r²SCAN run on Sc2NSe in P63/mmc, No. 194 finished: mean atomic volume = 15.4 Å3/atom
HSE run on ordered ZnGeAs0.5P1.5 in C2, No. 5 finished: net magnetization = 0.00 μB per atom
r²SCAN run on Ag3In8Ga(2 2 1) surface in C2, No. 5 finished: surface energy γ = 0.61 J/m^2
r²SCAN run on ReRu2Al3Ge2 in P-4n2 finished: enthalpy of formation = -0.28 eV per atom